Computed values

According to HSE06 at r2SCAN's lattice, Na on Ga's site in wurtzite GaN (space group P63mc) (charge -1, Cs but nearly C3v symmetry) has an average Na–N bond length over 4 bonds to the defect Na of 2.207 Å. According to RPBE ΔSCF on r2SCAN+rVV10 geometries, a C atom (in C3NiO3; bonded to O and Ni) of the adsorbed product of the step Ni(CO)4 → Ni(CO)3* + CO* on clean Rh(111) (coverage 1.01 per nm²) (remark: its lab check passed, but had no case like this; the product may have lower forms) has a C 1s core-level binding energy (CLBE, Fermi-level reference, aligned to one measured peak) of 285.72 eV. At the rev-vdW-DF2 on r2SCAN+rVV10 geometries level, the reaction Si-O + NH3 → Si-NH2 + H-O of one molecule with one Si-O bond in densified amorphous SiO₂ network (mean over 3 typical bonds) (remark: barely checked against measurements; the glass is a bond-switching model; probably about 0.2 eV too low, to judge by coupled cluster on molecules; at some sites the attacked bond doesn't fully break; at some sites a higher saddle may lie on the way; at some sites it includes the molecule's move from another atom, where it may react more easily) shows a barrier to reaction from the molecule's energetically most favourable state beside the bond of 1.94 eV. At the PBEsol on HSE06 geometries level, Ta on Hf's site next to interstitial H in monoclinic HfO2 (space group P21/c) (charge -1, spin 1/2, about C1 symmetry, nucleus: Ta with 1 H at 1.79 Å and 7 O at 2.07 to 2.31 Å, part of the defect and with the most spin) (remark: transition-metal guests' couplings missed their lab check; much of the isotropic part may be the PAW potential's error; the PAW potential made test molecules' isotropic parts too large; the orbital term is left out, and may be large; the isotropic part lacks core polarization) shows an A_iso(¹⁸¹Ta) of -305 MHz.